Computed values

bare Rh(111), ordered monolayer of the phosphonic acid C4H11O3P (R-PO(OH)2 → RPO3H* + ½ H2, R = butyl), 4.02 molecules per nm², 1 per cell / rev-vdW-DF2 (remark: this kind of calculation missed its lab check) / film thickness from the topmost atom of the uncoated substrate to the topmost atom of the monolayer, ignoring hydrogen 6.3 Å
Mo((CH3)3CN)2Cl2 adsorbed on Mo(110) precovered with 2.3 (CH3)3CN per nm², simulation cell of 1.75 nm² in the surface plane / rev-vdW-DF2 (remark: it may split as it lands) / q_ads (Bader) -1.84 e / ΔWF on adsorption -0.45 eV / highest harmonic vibrational frequency of the adsorbate 3074 cm^-1
monoclinic HfO2, O-site C neighboring Hf-site Sc, charge +2, spin 1/2, on the O site with 3 Hf at a mean 2.08 Å, about C1 symmetry, nucleus: O with 1 C at 1.37 Å, 1 Hf at 2.17 Å and 1 Sc at 2.24 Å, 1.37 Å from the atom with the most spin / HSE06 / ¹⁷O A-tensor eigenvalue of smallest magnitude 6.37 MHz / principal component of A(¹⁷O) with the second-largest magnitude 8.23 MHz / principal component of A(¹⁷O) with the largest absolute value -57.8 MHz / core-polarisation term of the isotropic ¹⁷O HFCC 16.8 MHz
reaction CH3N* → CH2N* + H* on Al-terminated D023-ZrAl3(110) / harmonic transition-state theory on optB88-vdW//rev-vdW-DF2 (remark: the same calculation in rev-vdW-DF2 missed its lab check on barriers) / log10 of the forward rate coefficient in s⁻¹ at 200 °C 2.6 / log10 of the forward rate coefficient in s⁻¹ at 300 °C 4.4 / log10 of the forward rate coefficient in s⁻¹ at 400 °C 5.6 / log10 k_b (s⁻¹ per site, unit coverages) at 300 °C 5.8
ZrSi2 (Cmcm), Cr diffusing by the vacancy mechanism, on Zr's site, paired with a Zr vacancy, axes c < a < b, rich limits from the pure elements or spontaneous vacancy formation, competing phases ignored / optB86b-vdW on r²SCAN geometries (remark: the same calculation in r2SCAN missed its lab check; may not be converged with the cell's size; an upper bound; diffusion in real samples may be far faster) / diffusion activation energy at the equilibrium vacancy concentration under Zr-rich conditions 7.31 eV / diffusion activation energy at the equilibrium vacancy concentration under Si-rich conditions 5.30 eV
monoclinic ZrO2 (P21/c), Zr-site Tc, μ_tot(q = +3) = 0 μB, μ_tot(q = +2) = 1 μB / DD-r²SCAN (remark: the host itself traps this carrier about as well) / ε(+2/+3) − E_v 0.87 eV / E_c − ε(+2/+3) 5.14 eV
(101)-oriented alpha-cristobalite SiO2 with 4.9 surface NH2 sites per nm², band of the N-H stretch of weakly hydrogen-bonded NH2 bonded to Hf and Si (one mode per cell) at the reacting site after the step N-H* + HfCl4 → N-HfCl3* + HCl, lateral cell size 1.6 nm² / rev-vdW-DF2 (remark: such values missed their lab check in r2SCAN+rVV10; one of several forms of this termination; the product may have lower forms) / band position (harmonic approximation) 3267 cm^-1
otherwise clean GaN(10-10) surface, reaction H2(g) + C2H5* → H* + C2H6(g) (exchange with a surface group; the molecule's H atom bonds to the surface group's C atom, and the rest of the molecule stays on the surface) at a surface Ga atom, H bonded to a neighbouring N, A = 1.32 nm² per cell / ωB97M-V//r²SCAN+rVV10 (remark: not checked against measurements) / energy barrier measured from the adsorbed state 1.44 eV / ΔE‡ measured from the infinitely separated reactants 1.26 eV / reverse barrier from the adsorbed products 1.27 eV / overall activation energy, largest rise from any state to a later one, with desorption included 1.44 eV
4H-SiC, C-site S neighboring a C-site vacancy, 4H host, one h and one k site of the C sublattice, +1 charge state, spin-1/2, near-Cs symmetry / HSE06 / total spin population on the C atoms 0.35 electrons / total spin population on the S atoms 0.00 electrons / total spin population on the Si atoms 0.65 electrons
interfacial Mn in the Ir(111)/two-layer graphene coincidence supercell, area per solute 0.83 nm², commensurate at 13:16 surface cells, twist angle of 13.9°, in-plane strains of -0.5% and -0.5% in the graphene / r²SCAN+rVV10 (remark: not checked against measurements; an idealized interface, with no sites tried inside the graphene) / segregation energy at the most stable site, relative to a substitutional site in bulk Ir (negative = favorable segregation) -0.36 eV
WS2 6-layer with stacking sequence AbA/BcB/CaC/BcB/CaC/BcB, registry given bottom first, anions in caps / r²SCAN+rVV10 (remark: not checked against measurements) / mean on-site electrostatic potential of layer 5 with respect to that of layer 4 (layers labeled from the bottom) -54.9 mV / number of electrons transferred per unit area from layer 4 to layer 5 above it 1.74 ×10¹² cm⁻² / mean on-site electrostatic potential of layer 6 with respect to that of layer 5 (layers labeled from the bottom) 46.1 mV / number of electrons transferred per unit area from layer 5 to layer 6 above it -1.66 ×10¹² cm⁻²
h-BN, N-on-B antisite neighboring H in an interstitial position, at the measured lattice, charge 0, Cs symmetry, local vibrational mode: the only one, mainly a stretch of N-H / r²SCAN / ν_anh(0→1) of the uncoupled mode 3472 cm^-1 / first-overtone band position including anharmonicity 6803 cm^-1 / ν_anh(0→1) with D replacing H 2567 cm^-1 / anharmonic isotopic frequency ratio ν_H/ν_D 1.352 / relative anharmonic shift from the harmonic wavenumber -3.8 %
Al(acac)Cl adsorbed on Al/Cu-terminated θ-CuAl2(101), acac: acetylacetonate / rev-vdW-DF2 / q_ads (Bader) -1.05 e / Δφ on adsorption at 1.41 nm² per adsorbate -0.09 eV / highest harmonic vibrational frequency of the adsorbate 3063 cm^-1
2H-MoSe2 (space group P63/mmc) with Fe replacing 4.17% of the Mo atoms (6.7×10²⁰ cm⁻³), bulk, neutral dopants in a periodic supercell, pristine r2SCAN+rVV10 lattice constants, C2v site symmetry, SOC neglected / TASK on r²SCAN+rVV10 geometries (remark: not checked against measurements; another form is close in energy, and other methods may prefer it) / height of the conduction valley at 0.25 of the K-to-H distance above the conduction band minimum in the pristine host 0.033 eV / shift on doping of the conduction valley located 0.25 of the way from K to H relative to the conduction band minimum -0.012 eV / energy of the K valence-band valley below the valence-band maximum in the undoped host 0.329 eV / change in the K-point valence valley depth below the VBM due to doping 0.103 eV
Ga-Zn-O in the amorphous phase (Ga:Zn at. ratio 1:2), Ga atom (neighbours O at 1.79, 1.80, 1.85 and 1.87 Å; nearest metal Zn at 3.21 Å; 2.52 Å from the defect) at interstitial H (charge +1; as a hydroxyl; nearest metals Zn at 2.5 Å, Ga at 2.5 Å, Zn at 2.6 Å, Zn at 2.9 Å and Zn at 3.1 Å) / r²SCAN (remark: not checked against measurements; a learned potential made the glass; without the cell's charged background, about 0.2 eV higher per unit of positive charge; with the core hole its sign may differ) / ΔE_B(Ga 1s, initial state) with respect to the pristine-film Ga average 0.05 eV / initial-state Ga 1s core-level binding energy shift relative to the same atom in the defect-free structure 0.72 eV
AlN, Al-site Re, net magnetization 5 μB (q = -1), 4 μB (q = -2), metastable geometry for q = -2 / r²SCAN (remark: the carrier changes its orbital on the way; such barriers missed their lab check, and real ones can be far lower) / ΔE_b for electron capture, q = -1 (classical, from potential energy curves along the configuration coordinate) 0.05 eV / ΔE_b for e⁻ capture (Marcus), initial charge state -1 0.05 eV
Ir (Fm-3m), step along [1-12] on the (110) surface, unreconstructed, one layer high, from the vicinal (11 9 -1) surface with terraces 11.1 Å wide, mean over the Ir atoms with 11 neighbours within 3.25 Å / PBEsol / outward displacement from the bulk position normal to the vicinal surface 0.05 Å / average bond length change relative to bulk -0.4 % / centre of gravity of the occupied d states referenced to the Fermi energy -3.72 eV
gaseous In(OiPr)2, name: diisopropoxoindium / binary-encounter-Bethe (BEB) theory on G0W0 levels//ωB97X-D3(BJ) (remark: this method missed its lab check) / maximum total electron ionization cross section σ_max 25.9 Å²
SiH2CH3 adsorbed on Si-terminated PtSi(011) (axes b < a < c) precovered with 3.8 CH3 per nm², simulation cell of 1.58 nm² in the surface plane / rev-vdW-DF2 / shortest bond between an Si atom of the adsorbate and an Si atom of the surface 2.35 Å / C–H bond length in the adsorbate 1.10 Å / C–Si bond length in the adsorbate 1.88 Å / Si–H bond length in the adsorbate 1.50 Å
bare (110) surface of NiAl, ordered monolayer of the thiol C6H6S (R-SH → RS* + ½ H2, R = phenyl), 3.46 molecules/nm², 2 per cell / rev-vdW-DF2 / average number of bonds anchoring the adsorbate to the surface 3 per molecule / mean d(S_mol–Ni_surf) 2.27 Å / mean d(S_mol–Al_surf) 2.59 Å
amorphous In-Ga-Zn oxide (In:Ga:Zn = 5:1:3), Zn atom (bonded to 5 O at 2.02 to 2.17 Å), defect-free, quenched sample 6 / r²SCAN with semicore states (remark: such values missed their lab check; a learned potential made the glass) / C_Q(⁶⁷Zn) 15.4 MHz
amorphous phase of In-Ga-Zn-O with 1:4:1 cation stoichiometry, Zn atom (bonded to 4 O; 3.25 Å from the defect) at interstitial H (charge -1; as a hydroxyl; nearest metals Ga at 2.4 Å, Ga at 2.5 Å, Ga at 2.6 Å, Ga at 3.0 Å and In at 3.1 Å) / HSE06 on r²SCAN geometries (remark: such values missed their lab check; a learned potential made the glass; metals trap two of the electrons, and in HSE06 such forms are almost never as stable as charge +1) / C_Q(⁶⁷Zn) -17.8 MHz
the aqueous cleavage of the Si-N bond of Si(OH)3-NHSi(NH2)3 (a cluster model of silicon nitride) by HF, 3 further explicit waters, etchant at 1 mol/L, associative path / LC-ωPBE-D3(BJ)/SMD//B3LYP-D4 (remark: this method missed its lab check; the change with temperature is unreliable; ωB97M-V's Si-N barriers are far below those from measured etch rates) / log10 of the pseudo-first-order Eyring rate constant per bond in s⁻¹ at 80 °C and 1 mol/L etchant 5.1
the reaction NiCp(NO)* → Ni(NO)* + (Cp)* on Ni-terminated δ-Ni2Si(100) (axes b < a < c) precovered with 4.8 I per nm², 1.05 nm² cell / RPBE//rev-vdW-DF2 (remark: the saddle has no imaginary mode on a rigid slab; the clean surface was searched harder than the layer; it binds differently on the clean surface) / E_TS(covered) − E_TS(clean), both relative to the gas phase 2.01 eV
Sn–O bond cleavage by H3PO4 in the tin silicate cluster model SnF3-OSi(OH)3 in aqueous solution, 3 extra explicit H2O, [etchant] = 1 M, incoming ligand coordinates to the metal first / ωB97M-V/C-PCM//B3LYP-D4 (remark: this method missed its lab check; the metal has fewer neighbors than in many solids, so may react far more easily than its film; the metal may hold too few waters; ωB97M-V's barriers on metals are below measured ones; forms with a further bridge, which can be much lower, were left out) / free energy of activation ΔG_act (25 °C, max. rise from reactants or any prior minimum) 59.3 kJ mol⁻¹ / log10 of the pseudo-first-order Eyring rate constant per bond in s⁻¹ at 25 °C and 1 mol/L etchant 2.4
BAs (F-43m), strained along the (100) plane normal, no lateral cell relaxation / r²SCAN / volumetric strain at a tensile strain of 36% 36.0 % / volumetric strain at a tensile strain of 39% 39.0 %
monoclinic Ga2O3, Ga-site Ca neighboring Ga-site Ge, most favourable atomic arrangement for each defect charge / HSE06 (remark: the supercell may bias an open shell's anisotropy; not checked against measurements) / (+1/0) charge transition level above the VBM at -1.5% hydrostatic volume change 0.495 eV / (+1/0) charge transition level above the VBM at +1.5% hydrostatic volume change 0.524 eV / ε(+1/0) − E_VBM at -2% biaxial (001) strain 0.508 eV / ε(+1/0) − E_VBM at +2% biaxial (001) strain 0.423 eV / defect level E(+1/0) − E_v, uniaxially stressed along [100] to -1% strain 0.505 eV / defect level E(+1/0) − E_v, uniaxially stressed along [100] to +1% strain 0.505 eV
clean Ta(110), ordered monolayer of the carboxylic acid C5H10O2 (R-COOH → RCOO* + ½ H2, R = butyl), 5.21 molecules/nm², 2 per cell / BEEF-vdW on rev-vdW-DF2 geometries (remark: this kind of calculation missed its lab check; such changes were mostly too negative; a carboxylate has bent over, and binds through its carbon too) / WF shift vs. uncoated substrate -1.20 eV
Si (Fd-3m), ordered alloy with magnesium at a site fraction x = 1/16 on the silicon sublattice, electrically neutral F-43m cell of Si15Mg, shear loading along [11-2] on (111), fully relaxed apart from the imposed shear / PBEsol (remark: not checked against measurements; the structure may change to another form before the highest stress; the unstrained cell is only metastable, so the peak may mark the guest's rearrangement and not the crystal's failure; earlier instabilities weren't tested) / shear strain (engineering) at peak stress 19.2 % / Δτ_ideal/τ_ideal(pure host) -45.0 %
first intermediate species in the splitting of the Ge–O linkage of Ge(OH)–OGeOH (a molecular cluster model of GeO) by HF attack in water, 3 further explicit waters, etchant at 1 mol/L, associative path; at this point: adduct / B3LYP-D4/C-PCM / length of the Ge–O bond to the leaving group 1.888 Å / interatomic distance between Ge and F in the new bond 1.861 Å / angle θ between the newly formed bond and the bond to the leaving group (LG) 93 degrees
Ge(100)(2×1) with two H atoms per dimer (one on each Ge), etch step (*Ge)2(*GeH)Ge(OH) + H2O(g) + NH3(g) → (*Ge)2Ge(OH)2 + *GeH2 + NH3(g) (H2O breaking the Ge-Ge dimer bond, with NH3 as the proton's relay), periodic slab with a lateral area of 1.28 nm² / HSE06-D3(BJ)//r²SCAN+rVV10 with a ωB97M-V cluster correction (remark: not checked against measurements) / energy change on co-adsorbing the two unreacted molecules (negative means bound) -0.91 eV
bare Re(0001), ordered monolayer of the thiol C12H26S (R-SH → RS* + ½ H2, R = dodecyl), 4.36 molecules per nm², 2 per cell / rev-vdW-DF2 (remark: this kind of calculation missed its lab check) / film thickness from the topmost atom of the uncoated substrate to the topmost atom of the monolayer, ignoring hydrogen 13.8 Å